interstitial H near the HfO2/Ga-terminated GaAs(001) interface, 0.1 Å into the GaAs from interface 2, the lower cation-terminated (001) face of GaAs against HfO2, bonded to 1 O at charge +1, bonded to 1 Ga + 1 Hf at charge -1 | HSE06 (remark: one site in one model; the H stays a proton, with its electrons on the stack's own atoms; this method missed its lab check) | isotropic Ga-69 hyperfine coupling of the atom with the most spin (charge state 0) 2534.5 MHz
α-Al2O3 (R-3c), Y at the Al position complexed with a H interstitial defect, charge 0, spin 1/2, about C1 symmetry, nucleus: Y with 6 O at 2.06 to 2.29 Å, part of the defect, 2.78 Å from the atom with the most spin | PBEsol on HSE06 geometries (remark: this charge is never the stable one; the isotropic part lacks core polarization) | isotropic ⁸⁹Y hyperfine coupling a 1.83 MHz | axial ⁸⁹Y hyperfine coupling b (A∥ = a + 2b) 0.04 MHz
amorphous oxide of Ga and Zn in the atomic ratio 1:5, Zn atom (bonded to 4 O at 1.89 to 2.01 Å), defect-free, quenched sample 3 | HSE06 on r2SCAN geometries (remark: such values missed their lab check; a learned potential made the glass) | quadrupole coupling C_Q of ⁶⁷Zn -21.0 MHz
amorphous Ga2O3 (a-Ga2O3), Ga atom (with a share of the trapped electrons; neighbours O at 1.83, 1.89 and 1.95 Å; nearest metal Ga at 2.52 Å; 1.42 Å from the defect) at an O vacancy (charge 0; the missing O was bonded to 3 Ga; nearest metals Ga at 1.4 Å, Ga at 1.8 Å, Ga at 2.2 Å, Ga at 2.8 Å and Ga at 3.0 Å) | LAK on r2SCAN geometries (remark: such values missed their lab check; a learned potential made the glass) | quadrupole coupling C_Q of ⁷¹Ga 19.9 MHz | field-gradient asymmetry η 0.67
InF3(01-12), ligand transfer F* + SiCl4 → Cl* + SiFCl3, which hands Cl to a top In atom (originally bonded to 6 F; already with 2 Cl in place of as many F), 1.17 nm² cell | ωB97M-V//r2SCAN+rVV10 (remark: not checked against measurements; a state may be metastable) | reaction energy (from the separated reactants to the separated products, in the surface's lowest form found) -0.48 eV
H/Si0.5Ge0.5(100)-(2×1) at a coverage of one H on each dimer atom, etch step (*Ge)2(*SiH)Ge• + CH2F2(g) → (*Ge)2(*SiH)GeF + CH2F(g) (the dangling bond taking F from CH2F2), 1.22 nm² cell | r2SCAN+rVV10 (remark: one random arrangement of the alloy) | change in the cell's outward dipole (at the transition state, from the surface before the step) 0.32 e Å | Hirshfeld charge of the reacting Ge atom (at the transition state) 0.10 e | Hirshfeld charge of the reacting C atom (at the transition state) 0.11 e | Hirshfeld charge of the reacting F atom (at the transition state) -0.19 e | change in the cell's outward dipole (after the step, with any gaseous product gone, from the surface before the step) -0.21 e Å
wurtzite GaN (P63mc), K at the Ga position, charge -1, spin 1/2, about Cs symmetry, nucleus: N with 4 Ga at 1.93 to 1.96 Å, 2.81 Å from the atom with the most spin, mean of 2 alike | HSE06 | isotropic ¹⁴N hyperfine coupling a 5.05 MHz | axial ¹⁴N hyperfine coupling b (A∥ = a + 2b) 2.38 MHz | quadrupole coupling eQVzz/h of ¹⁴N -0.26 MHz | field-gradient asymmetry η 0.51 | net spin on the atom (in its Voronoi cell) 0.041 electrons | net s spin on the atom (in its PAW sphere) 0.002 electrons
Si (Fd-3m), Se on Si's site at the Frank partial of interstitial type, Burgers vector 1/3⟨111⟩, line along ⟨110⟩, fault plane (111), core structure: 5/7 ring, with every atom fourfold, one defect per 15.4 Å of line | HSE06 on r2SCAN geometries (remark: the same calculation in r2SCAN missed its lab check) | binding energy to the dislocation (positive if they attract, Fermi level at mid-gap, charge 0 at the core and +1 in the bulk) 1.35 eV | binding energy to the dislocation (positive if they attract, charge +2) 0.75 eV | binding energy to the dislocation (positive if they attract, charge +1) 1.08 eV | binding energy to the dislocation (positive if they attract, charge 0) 1.70 eV
zinc blende GaAs, As-on-Ga antisite defect complexed with a Ga vacancy, charge 0, spin 1/2, about C1 symmetry, nucleus: As with 3 Ga at 2.42 to 2.45 Å, 3.66 Å from the atom with the most spin | HSE06 (remark: probably depends on the cell's size; the isotropic part lacks core polarization; in a test radical the isotropic part was over 25% off the all-electron value) | isotropic ⁷⁵As hyperfine coupling a 76.0 MHz | axial ⁷⁵As hyperfine coupling b (A∥ = a + 2b) 12.9 MHz
amorphous oxide of Ga and Zn in the atomic ratio 2:1, O atom (of a hydroxyl; neighbours Ga at 2.00 Å (which has 4 O), Zn at 2.01 Å (4 O), Ga at 2.19 Å (3 O); H at 1.008 Å; 1.01 Å from the defect) at interstitial H (charge -1; as a hydroxyl; nearest metals Ga at 2.5 Å, Zn at 2.5 Å, Ga at 2.5 Å, Ga at 2.7 Å and Ga at 2.8 Å) | HSE06 ΔSCF on r2SCAN geometries (remark: a learned potential made the glass; metals trap two of the electrons; without the cell's charged background, about 0.2 eV higher per unit of positive charge) | core-level O 1s binding-energy shift (relative to its element's mean in the defect-free film) 1.29 eV
cubic Y2O3 (Ia-3), Al at the Y position complexed with Hf at the Y position, charge 0, spin 1/2, on the Y site with 6 O at a mean 2.28 Å and the Y site with 6 O at a mean 2.28 Å, about C1 symmetry, nucleus: Y with 6 O at 2.24 to 2.38 Å, 3.79 Å from the atom with the most spin | DD-PBE0 on HSE06 geometries (remark: hardly checked against measurements for such a metal; the orbital term is left out, and may be large; the isotropic part lacks core polarization) | isotropic ⁸⁹Y hyperfine coupling a -17.0 MHz | axial ⁸⁹Y hyperfine coupling b (A∥ = a + 2b) -2.30 MHz
freestanding rutile-type SnO2 (P42/mnm) nanosheet with (101) faces and a thickness of 3 cation layers, bare | r2SCAN+rVV10 (remark: not checked against measurements) | effective coordination number in cation layer 1 (counted from the surface, mean of both faces) 4.8 | effective coordination number in cation layer 2 (counted from the surface, mean of both faces) 5.9
α-MoO3(010) (initially bare) at a coverage of 7.0 HCl/nm², removal of one surface atom as H2O(g), 1.29 nm² cell | rev-vdW-DF2//r2SCAN+rVV10 (remark: not checked against measurements; a rebuilt layer, which a real surface needn't reach; an upper bound; the slab may be too thin) | removal energy (at the easiest site found, with any ligands taken from the surface) 0.85 eV
monoclinic ZrO2 (P21/c), F at the O position complexed with Sr at the Zr position, charge 0, spin 1/2, on the O site with 3 Zr at a mean 2.09 Å, about C1 symmetry, nucleus: Zr with 7 O at 2.04 to 2.31 Å, 3.94 Å from the atom with the most spin | HSE06 (remark: this charge is never the stable one; the isotropic part lacks core polarization) | axial ⁹¹Zr hyperfine coupling b (A∥ = a + 2b) -3.86 MHz
interstitial H near the interface of SiO2 on relaxed Si0.25Ge0.75(001), 2.8 Å into the amorphous SiO2 from interface 2, bonded to 1 Ge at charge +1, bonded to 1 H at charge -1 | HISS (remark: one site in one model; the defect moves or rebonds away from this site; the same calculation in HSE06 missed its lab check) | transition level above valence band of Si0.25Ge0.75 (0/-1) 0.55 eV
MgO (Fm-3m), Sc at the Mg position complexed with a Mg vacancy, charge +1, spin 1, about C2v symmetry, nucleus: O with 5 Mg at 2.12 to 2.23 Å, with the most spin, mean of 2 alike | DD-PBE0 on HSE06 geometries (remark: HSE06, which gave the structure, may spread the hole too far) | isotropic ¹⁷O hyperfine coupling a -26.0 MHz | axial ¹⁷O hyperfine coupling b (A∥ = a + 2b) -61.2 MHz | quadrupole coupling eQVzz/h of ¹⁷O -15.6 MHz | net spin on the atom (in its Voronoi cell) 0.834 electrons
cuprite (Cu2O), Cl at the O position complexed with an O vacancy, in its lowest form at each charge | HSEsol (remark: not checked against measurements) | transition level above valence band (+1/0) 1.40 eV | pressure coefficient of the transition level's height above the valence band (+1/0) -65 meV/GPa | pressure coefficient of the transition level's depth below the conduction band (+1/0) 88 meV/GPa
zircon-type HfSiO4, Pd interstitial defect, in the lowest form on its migration path | r2SCAN (remark: not checked against measurements) | lowest principal value of the elastic dipole (positive if it expands the crystal) (charge +2, Fermi level at the valence band top) 8.9 eV | middle principal value of the elastic dipole (positive if it expands the crystal) (charge +2, Fermi level at the valence band top) 17.2 eV | highest principal value of the elastic dipole (positive if it expands the crystal) (charge +2, Fermi level at the valence band top) 22.4 eV
non-crystalline TiSi2O6, one He atom | r2SCAN+rVV10 (remark: not checked against measurements; a learned potential made the glass; in some cells counted from a lower form of the glass) | barrier to diffusion (highest point of the easiest path through the glass, relative to the lowest site, median over 5 cells) 0.30 eV | barrier to diffusion with zero-point energy (highest point of the easiest path through the glass, relative to the lowest site, median over 5 cells) 0.32 eV
reaction Ni(tmeda)Cl2* → Ni(CH3N(CH3)CH2CHN(CH3)CH3)Cl2* + H* on Ni/Si-terminated NiSi(010) (axes b < a < c), tmeda: tetramethylethylenediamine | RPBE//rev-vdW-DF2 (remark: the surface itself rearranges; may be bound too weakly, as this method favours another spin; the path may rise further; a lower path, on which other bonds change too, may exist; it probably has a faster way to split; may include a sideways shift of the top layer, which this method favours; only an estimate, as no saddle converged; further bonds break past the saddle) | activation barrier from the adsorbed reactant 1.19 eV
Si2H6 adsorbed on Si-terminated CoSi2(111) carrying 4.0 preadsorbed C5H5 per nm², 1.49 nm² cell | optB88-vdW//rev-vdW-DF2 (remark: the same calculation in rev-vdW-DF2 missed its lab check on clean surfaces; the layer has a lower arrangement that the search missed; the clean surface's cell may differ in width) | change in adsorption energy from the clean surface (positive if weaker) -0.12 eV
ordered Ga0.25Al0.75P (P-43m), W at the Ga position, an ordered alloy, in the growth that favours it most, with chemical potentials relative to the elements of 0 eV for W and -0.21 eV for Ga | r2SCAN with HSE06 band edges (remark: the defect may not keep this charge in a larger cell; an unsure finite-size correction; not checked against measurements) | formation energy with Fermi level at valence band top (charge +3) 1.95 eV
amorphous oxide of In and Ga in the atomic ratio 1:2, Ga atom (bonded to 4 O at 1.82 to 1.88 Å) (the lower in coupling of 2 such), defect-free, quenched sample 8 | HSE06 on r2SCAN geometries (remark: such values missed their lab check; a learned potential made the glass) | quadrupole coupling C_Q of ⁷¹Ga 12.9 MHz
4H-SiC, B at the C position complexed with P at the C position, 4H polytype, charge +1, spin 1/2, on the quasi-cubic site of C and the quasi-cubic site of C, about C1 symmetry, nucleus: B with 4 Si at 1.93 to 2.01 Å, part of the defect and with the most spin | r2SCAN on HSE06 geometries (remark: in a test radical the isotropic part was over 25% off the all-electron value) | isotropic ¹¹B hyperfine coupling a 33.4 MHz | axial ¹¹B hyperfine coupling b (A∥ = a + 2b) 21.8 MHz